With r²SCAN, we obtain for orthorhombic lanthanum yttrium oxide LaYO₃ [Ibca, no. 73] a one-dimensional r.m.s. amplitude of vibration of lanthanum atoms at 0 K of 0.033 angstrom, a one-dimensional r.m.s. amplitude of vibration of yttrium atoms at 0 K of 0.035 angstrom and a one-dimensional r.m.s. amplitude of vibration of oxygen atoms at 0 K of 0.058 angstrom.

With r²SCAN, we obtain for Ru2MnGe [Fm-3m] a one-dimensional r.m.s. amplitude of vibration of ruthenium atoms at 0 K of 0.033 angstrom, a one-dimensional r.m.s. amplitude of vibration of manganese atoms at 0 K of 0.037 angstrom and a one-dimensional r.m.s. amplitude of vibration of germanium atoms at 0 K of 0.036 angstrom.

With r²SCAN, we obtain for cubic magnesium chromium selenide MgCr₂Se₄ [Fd3̄m, no. 227] a one-dimensional r.m.s. amplitude of vibration of magnesium atoms at 0 K of 0.057 angstrom, a one-dimensional r.m.s. amplitude of vibration of chromium atoms at 0 K of 0.042 angstrom and a one-dimensional r.m.s. amplitude of vibration of selenium atoms at 0 K of 0.041 angstrom.

Calculations on A15 Nb₃Bi with r²SCAN yield a one-dimensional r.m.s. amplitude of vibration of niobium atoms at 0 K of 0.034 angstrom and a one-dimensional r.m.s. amplitude of vibration of bismuth atoms at 0 K of 0.029 angstrom.

With r2SCAN+U, we obtain for orthorhombic aluminum tungsten oxide AlWO₄ [Cmmm, no. 65] a one-dimensional r.m.s. amplitude of vibration of aluminum atoms at 0 K of 0.043 angstrom, a one-dimensional r.m.s. amplitude of vibration of tungsten atoms at 0 K of 0.027 angstrom and a one-dimensional r.m.s. amplitude of vibration of oxygen atoms at 0 K of 0.051 angstrom.

With r2SCAN+U, we obtain for orthorhombic LiVPO₄ [Cmcm, no. 63] a one-dimensional r.m.s. amplitude of vibration of lithium atoms at 0 K of 0.087 angstrom, a one-dimensional r.m.s. amplitude of vibration of vanadium atoms at 0 K of 0.039 angstrom, a one-dimensional r.m.s. amplitude of vibration of phosphorus atoms at 0 K of 0.038 angstrom and a one-dimensional r.m.s. amplitude of vibration of oxygen atoms at 0 K of 0.055 angstrom.

Calculations on NaSmCoWO6 [P21] with r2SCAN+U yield a one-dimensional r.m.s. amplitude of vibration of sodium atoms at 0 K of 0.067 angstrom, a one-dimensional r.m.s. amplitude of vibration of samarium atoms at 0 K of 0.032 angstrom, a one-dimensional r.m.s. amplitude of vibration of cobalt atoms at 0 K of 0.040 angstrom, a one-dimensional r.m.s. amplitude of vibration of tungsten atoms at 0 K of 0.027 angstrom and a one-dimensional r.m.s. amplitude of vibration of oxygen atoms at 0 K of 0.056 angstrom.

Calculations on tetragonal FeGeMoO₆ [P4₂nm, no. 102] with r2SCAN+U yield a one-dimensional r.m.s. amplitude of vibration of iron atoms at 0 K of 0.039 angstrom, a one-dimensional r.m.s. amplitude of vibration of germanium atoms at 0 K of 0.033 angstrom, a one-dimensional r.m.s. amplitude of vibration of molybdenum atoms at 0 K of 0.030 angstrom and a one-dimensional r.m.s. amplitude of vibration of oxygen atoms at 0 K of 0.052 angstrom.

With r²SCAN, we obtain for monoclinic Cu₂HfTeSeS [C2/m, no. 12] a one-dimensional r.m.s. amplitude of vibration of copper atoms at 0 K of 0.050 angstrom, a one-dimensional r.m.s. amplitude of vibration of hafnium atoms at 0 K of 0.033 angstrom, a one-dimensional r.m.s. amplitude of vibration of tellurium atoms at 0 K of 0.036 angstrom, a one-dimensional r.m.s. amplitude of vibration of selenium atoms at 0 K of 0.042 angstrom and a one-dimensional r.m.s. amplitude of vibration of sulfur atoms at 0 K of 0.050 angstrom.

With r²SCAN, we obtain for rhombohedral calcium indium titanium oxide CaIn₂TiO₆ [R3, no. 146] a one-dimensional r.m.s. amplitude of vibration of calcium atoms at 0 K of 0.046 angstrom, a one-dimensional r.m.s. amplitude of vibration of indium atoms at 0 K of 0.034 angstrom, a one-dimensional r.m.s. amplitude of vibration of titanium atoms at 0 K of 0.039 angstrom and a one-dimensional r.m.s. amplitude of vibration of oxygen atoms at 0 K of 0.055 angstrom.

With r²SCAN, we obtain for tetragonal ZrP₂S₆ [P4₂/m, no. 84] a one-dimensional r.m.s. amplitude of vibration of zirconium atoms at 0 K of 0.041 angstrom, a one-dimensional r.m.s. amplitude of vibration of phosphorus atoms at 0 K of 0.048 angstrom and a one-dimensional r.m.s. amplitude of vibration of sulfur atoms at 0 K of 0.058 angstrom.

With r²SCAN, we obtain for BaPt4Ge12 [Im-3] a one-dimensional r.m.s. amplitude of vibration of barium atoms at 0 K of 0.038 angstrom, a one-dimensional r.m.s. amplitude of vibration of platinum atoms at 0 K of 0.031 angstrom and a one-dimensional r.m.s. amplitude of vibration of germanium atoms at 0 K of 0.043 angstrom.